Computed values

We ran r2SCAN meta-GGA on tetragonal Bi2Mn2O3Se2 (I4/mmm, #139) and found that its bulk modulus is 86 GPa. When orthorhombic CuMnCrO4 (Imma, #74) is calculated with HSE06 hybrid DFT, the calculated band gap is 0.98 eV. When triclinic CuWNO6 (P-1, #2) is calculated with r2SCAN+rVV10 (remark: the magnetic order is undecided), the net magnetic moment is 0.11 μB per atom. When monoclinic Zr4NiSi4 (10-1) (C2/m, #12) (nonmagnetic calculation) is calculated with r2SCAN meta-GGA, the work function is 3.54 eV.